Simulation summary

At the r²SCAN+rVV10 level, a (10-11)-oriented surface of AlPt6Zn8 (R-3) (11.7-Å-thick slab) shows an electron work function of 4.65 eV. According to DFT (LDA), a (110)-oriented surface of AlNiPdRh (F-43m) (8.4-Å-thick slab) has an electron work function of 5.21 eV.